Calculated properties

1. silicon, Cl interstitial defect adjacent to a substitutional S atom, charge 0, spin 1/2, about Cs symmetry, nucleus: S with 2 Si at 2.18 Å, part of the defect, 3.28 Å from the atom with the most spin: DFT-HSE06 (remark: the isotropic part lacks core polarization) ³³S hfcc a_iso 21.5 MHz, anisotropic ³³S hyperfine parameter b (A∥ = a + 2b) 0.95 MHz